Computed values

Task: estimate the PBE result for TiGeO4 (No. 65).
Answer: lattice constant a 6.479 Å, lattice constant b 6.506 Å, lattice constant c 2.918 Å, density 4.982 g/cm³, mean distance to the nearest neighbour 1.929 Å and shortest distance between two atoms 1.914 Å

Q: What does PBEsol give for WGeSi (No. 12)?
A: The shortest distance between two atoms is 2.599 Å.

Q: What does PBEsol give for L11 PtCo(10-10) (film thickness 3.8 Å)?
A: The work function is 5.13 eV.

Task: estimate the SevenNet-0 (machine-learned potential) result for α-quartz SiO2(0001) (film thickness 5.5 Å).
Answer: surface energy 2.22 J/m2
In the lab, SiO2 (quartz, P3121) shows a mean surface energy of 0.78 J/m² (powder).

Task: estimate the PBEsol result for WZrTe8 (No. 89).
Answer: formation energy -0.30 eV/atom

Task: estimate the PBEsol result for nitrogen substituting for carbon in rocksalt TaC (sublattice concentration 1/16) (remark: doubtful).
Answer: substitution energy -1.05 eV

Q: What does LAK give for an ultrathin sheet of rhombohedral CrBr3 (thickness 1 layer)?
A: The ionization potential is 7.13 eV.

Q: What does HSE03 give for a sheet of Sb2Se2Te (R-3m) (1 layer)?
A: The electron affinity is 4.55 eV.

Q: What does LDA give for a neutral antimony monovacancy (next to 4 Ga) in AlGa2Sb3 (No. 119) (-1% biaxial strain in the (001) plane, 30-atom supercell) (remark: doubtful)?
A: The net spin moment of the cell is 0.000 μB and the largest spin moment on one atom is 0.000 μB.

Q: What does PBE give for a neutral Ta vacancy in TaMoCN (P3m1) (36-atom cell)?
A: The mean outward shift of the defect site's first shell of neighbours is 0.083 Å and the largest shift of a host atom is 0.211 Å.

Task: estimate the r2SCAN+rVV10 result for an ultrathin sheet of AlB5N6 (No. 8) (2-layer).
Answer: theoretical smallest direct gap 3.292 eV

Q: What does PBE give for MgKSb (No. 129)?
A: The theoretical smallest direct gap is 1.267 eV.